DFT results

SCAN+rVV10 gives ScCuSnSe2Te (No. 63) (remark: doubtful: it includes the strain energy of another functional's geometry) a formation energy of -0.82 eV per atom.

DFT (PBEsol) gives LaAuAs (No. 156) a formation energy of -1.00 eV per atom.